Calculated properties

| crystal | symmetry | case | theory | remark | result |
|---|---|---|---|---|---|
| MoW7 | P4/mmm | - | DFT (r2SCAN) | - | cell parameter a 4.485 Å; c-axis lattice parameter 6.341 Å; crystal density 18.01 g/cm^3; ⟨d_NN⟩ 2.745 Å |
| ScAsSb | P4/nmm, No. 129 | - | DFT (r2SCAN) | without LO-TO splitting | top zone-centre optical mode 204 cm-1 |
| Sn2ZrSe6 | P-31c, No. 163 | - | HSE06+D3(BJ) | - | theoretical minimum direct band gap 1.074 eV |
| Nb6MnMg | Pm-3 | - | r2SCAN+SOC | doubtful | density of states within about 0.2 eV of the Fermi energy 0.714 states/eV per atom |
| Al3InSTe5 | Cm, No. 8 | using the InSb3STe5 cell parameters | rVV10 | doubtful: a control may not isolate what it is meant to, or may not be quite as described | bulk modulus 17 GPa |
| ordered K0.25Cs0.75I | Cmmm, No. 65 | - | r2SCAN-L | doubtful | directionally averaged hole effective mass (harmonic mean) 1.312 m₀ |
| K2Fr4ICl5 | P-3m1, No. 164 | at p = 2 GPa | DFT (r2SCAN) | - | directionally averaged hole effective mass (harmonic mean) 1.555 m₀ |
| ZnTiO3 | R32 | - | MACE-MPA-0 (machine-learned potential) | - | relative energy taking the R-3 atomic ordering with 25% unlike-species pairs as zero 38.29 meV/atom |
| Al5Co4W | P4/mmm, No. 123 | - | DFT (r2SCAN) | - | volume 12.1 Å3/atom |
| Pd2Pt2Co | I4/mmm, No. 139 | - | DFT (r2SCAN) | - | magnetic moment per atom 0.66 μ_B/atom |
| Bi2La | Cmmm, No. 65 | - | hybrid DFT (HSE06) | - | density of states within about 0.2 eV of the Fermi energy 0.384 states/eV per atom |
| NiYSe3 | Pnma, No. 62 | - | DFT (PBEsol) | - | volume 19.4 Å3/atom |
| C7H5BrO2 | P2_1, No. 4 | - | DFT (LDA) | doubtful: it includes the strain energy of another functional's geometry | formation energy from the elements -0.28 eV per atom |
| CCl3F3Si | C2/m, No. 12 | - | r2SCAN+D3(BJ) | doubtful | directionally averaged hole effective mass (harmonic mean) 2.703 m₀ |
| ordered Hg0.2Zn0.8Te | R3m, No. 160 | +2% uniaxial strain parallel to [0001] | DFT (r2SCAN) | - | theoretical bandgap 0.74 eV |
| Al2CoSO8 | Cmmm, No. 65 | (001) plane strained biaxially by -0.8% | hybrid DFT (HSE06) | - | maximum distance from Al to its first-shell neighbors 1.987 Å; ε_zz (z normal to the (001) plane) 0.347 % |